a free-standing (112) film of 8 cation layers cut from tetragonal (P42/nmc) HfO2, indexed on a 3.6 × 3.6 × 5.2 Å cell, with 1 × (O added as a peroxide) on each face per 36 Å² cell; r2SCAN+rVV10 (remark: not checked against measurements); magnitude of the in-plane cation–anion polar displacement at the film center 0.050 Å; unsigned cation–anion polar displacement along the film normal at mid-thickness 0.000 Å
substrate-free film of 8 cation planes cut parallel to (100) from a halite-type GaN crystal (Fm-3m), 2×2 cell, with 2 H2O taken up on each face per 36 Å² cell; r2SCAN+rVV10 (remark: not checked against measurements; it may have no barrier to the lower form; only metastable); magnitude of the in-plane cation–anion polar displacement at the film center 0.031 Å; unsigned cation–anion polar displacement along the film normal at mid-thickness 0.000 Å